Simulation summary

1. ZnPdZr$_{2}$, thin (110)-oriented layer, ~10 Å thick, outermost Pd replaced by Co: PBEsol density of states within about 0.2 eV of the Fermi level 1.190 states/eV per atom
2. HfSiTe (P4/nmm): LDA density of states within about 0.4 eV of the Fermi level 0.233 states/eV per atom
3. (111)-oriented cuprite Cu$_{2}$O surface, slab thickness = 12.1 Å: LDA calculated band gap 0.59 eV; vs lab value: bulk Cu2O (cuprite, Pn-3m): band gap = 2.06 eV
4. TiSnO4 (I-4m2), (100) surface, 7.7 Å film: HSE03 calculated band gap 4.00 eV
5. (11$\bar{2}$0)-oriented Ga$_{2}$SbBi surface (R3m), slab thickness = 9.0 Å: r2SCAN surface energy 0.46 J/m²
6. Ta$_{2}$PdSe$_{5}$, point defect $\mathrm{Pd_{Se}}^{×}$ (next to 2 Pd and 2 Ta) in a sheet, 32-atom host supercell: PBEsol (remark: doubtful) work function 4.95 eV
7. Zn$_{2}$SiO$_{4}$ (I$\bar{4}$2d), point defect $\mathrm{V_{Si}}^{×}$, 28-atom host supercell: LDA net spin moment of the cell 4 μB, largest spin moment on one atom 0.846 μB
8. Zn$_{2}$HgMgS$_{4}$ (P3m1): PET-OMat-S (machine-learned potential) shear modulus (Hill average) 23.13 GPa, Young's modulus (Hill average) 61.37 GPa, elastic constant C11 88.40 GPa, elastic constant C12 43.54 GPa, elastic constant C13 39.00 GPa, elastic constant C33 112.2 GPa